Relaxed structures from a DFT study of the reaction Si2H6(g) → SiH3* + SiH3* (dissociative adsorption; SiH3 goes to the Ga atom and SiH3 to the As atom) at two bonded surface atoms (bare Ga and bare As) on clean GaAs(110)

They can include metastable forms and reference structures, such as a clean host or a free molecule. Learned potentials proposed many of the starting structures, and made any amorphous part.

A slab (As30Ga30H18Si2), relaxed in r2SCAN+rVV10 with the first 24 atoms held:
80
Lattice="11.9806 0 0 0 11.2954 0 0 0 27.5" pbc="T T F"
H 0 0.529 6.033
H 3.994 0.529 6.033
H 7.987 0.529 6.033
H 1.997 3.73 6
H 5.99 3.73 6
H 9.984 3.73 6
H 0 6.176 6.033
H 3.994 6.176 6.033
H 7.987 6.176 6.033
H 1.997 9.378 6
H 5.99 9.378 6
H 9.984 9.378 6
As 0 1.412 7.282
As 3.994 1.412 7.282
As 7.987 1.412 7.282
Ga 1.997 2.824 7.282
Ga 5.99 2.824 7.282
Ga 9.984 2.824 7.282
As 0 7.06 7.282
As 3.994 7.06 7.282
As 7.987 7.06 7.282
Ga 1.997 8.472 7.282
Ga 5.99 8.472 7.282
Ga 9.984 8.472 7.282
Ga 0 5.573 9.242
Ga 3.994 5.573 9.242
Ga 7.986 5.573 9.242
Ga 0 11.222 9.243
Ga 3.992 11.222 9.243
Ga 7.988 11.221 9.243
As 1.997 4.161 9.293
As 5.99 4.161 9.288
As 9.983 4.161 9.293
As 1.996 9.809 9.292
As 5.99 9.81 9.292
As 9.985 9.809 9.291
Ga 5.99 2.733 11.25
As 0 1.315 11.271
As 3.992 1.315 11.268
As 7.987 1.313 11.269
Ga 1.996 2.738 11.261
Ga 9.983 2.737 11.262
As 0 6.963 11.268
As 3.993 6.965 11.266
As 7.987 6.966 11.266
Ga 1.996 8.387 11.26
Ga 5.99 8.389 11.261
Ga 9.984 8.386 11.259
As 5.991 4.166 13.228
As 1.998 4.173 13.257
As 9.981 4.171 13.259
Ga -0.001 5.589 13.33
Ga 4 5.589 13.326
Ga 7.981 5.589 13.326
As 2.001 9.821 13.255
As 5.989 9.824 13.257
As 9.981 9.819 13.254
Ga 0 11.236 13.334
Ga 7.987 11.244 13.34
Ga 3.995 11.25 13.34
Ga 1.997 2.343 14.828
Ga 9.983 2.339 14.829
Ga 1.993 7.986 14.817
Ga 5.985 7.991 14.82
Ga 9.985 7.986 14.818
Ga 5.996 2.416 14.895
As 0.001 1.151 15.489
As 3.996 1.161 15.487
As 7.988 1.15 15.488
As -0.001 6.796 15.489
As 3.991 6.796 15.486
As 7.983 6.801 15.483
H 6.019 3.868 16.341
Si 6.444 3.936 17.794
H 7.924 3.851 17.8
H 5.998 5.271 18.264
H 5.896 0.881 18.521
H 3.956 2.303 18.872
Si 5.43 2.205 18.998
H 5.807 2.374 20.425
